(2×1)-reconstructed Si(100) surface with one H per dimer atom, of which 1.7 per nm² are then replaced with Cl, recoil ejection of Cl from the surface, kick along the outward normal to the Cl atom, which has 1 Cl-Si bond to the surface and is outermost, 1.18 nm² cell at 0 K by r²SCAN (remark: this method missed its lab check on differences between elements' cohesive energies) -> rigid dissociation energy for loss of neutral Cl (no atoms relaxed) 4.14 eV